Calculated properties

RhAl5 (I4/mcm), neutral Al vacancy (9-fold site), 48-atom cell, Al-rich / SevenNet-l3i5 (machine-learned potential) / formation energy E_f: 1.00 eV
AgHfZn (#189) / r2SCAN / density of states within about 0.4 eV of the Fermi energy: 0.547 states/eV per atom
La2Ir3CoSi4 (P-4m2), neutral Si-on-Ir antisite (site 1 of 3), 30-atom cell, from the pure elements / r2SCAN+rVV10 / formation energy E_f: 1.92 eV
C2N4Si (#224), Re-on-Si substitution, 1 out of 8 / HSE06 / calculated widest band gap in the vicinity of the Fermi level: 1.692 eV / calculated E_gap (HOMO-LUMO): 1.107 eV / total spin moment per cell: 1 Bohr magnetons / largest local magnetic moment (spin contribution): 0.327 Bohr magnetons
Ge4Si11C (Cm), neutral Si vacancy (site 4 of 11), 32-atom cell / PBEsol / mean outward displacement of first-shell atoms from the defect site: -0.296 angstrom / largest displacement magnitude among host-lattice atoms: 0.540 angstrom
AgAuBaMg2 (#107) / LDA / calculated band-gap energy: 0.00 eV
Ta5B2Ge (I4/mcm), Al substituting for B, 25% Al / optB88-vdW / density of states within about 0.4 eV of the Fermi energy: 0.408 states/eV per atom
AgISe3 (#53), S-on-Se substitution (3-fold site), 1 out of 24 / LDA / calculated widest band gap in the vicinity of the Fermi level: 1.414 eV / calculated E_gap (HOMO-LUMO): 1.414 eV
BiSc5(1 0 0) surface (#65), 6.7 Å thick film / SevenNet-0 (machine-learned potential) / surface energy per unit area: 0.86 J/m^2
CSi3 (#146), B-on-C substitution (site 3 of 3), 1 out of 12 / HSE06 / calculated widest band gap in the vicinity of the Fermi level: 0.918 eV / calculated E_gap (HOMO-LUMO): 0.000 eV
Br2CsIn(0 0 1) surface (#15), 6.7 Å thick film / PET-OMAD-S (machine-learned potential) / surface energy per unit area: 0.05 J/m^2
BiLa2SbSc2 (#107) / vdW-DF-cx / volume: 28.7 Å³ per atom
Sb6Se4Te5 (P-1), neutral H interstitial, 30-atom cell / HSE06+D3(BJ) / calculated E_gap (HOMO-LUMO): 0.000 eV
Ag2GaGeInO6 (#5) / PBEsol / ΔEf: -1.30 eV per atom
Nb5Ta2(0001) surface (#166), 19.9 Å thick film / r2SCAN / vacuum work function: 3.92 eV
IrNiSb2Sr(1 0 0) surface (#129), 9.1 Å thick film / PBEsol / density of states within about 0.2 eV of the Fermi energy: 0.710 states/eV per atom